DFT results

Within rev-vdW-DF2, Al(CH3) adsorbed on Al/Co-terminated CoAl(110) precovered with 14.3 Al per nm² (0.91 nm² cell) is found to have a shortest bond from adsorbate Al to surface Al of 2.84 Å, a Al-C bond length within the adsorbate of 1.98 Å and a C-H bond length within the adsorbate of 1.10 Å.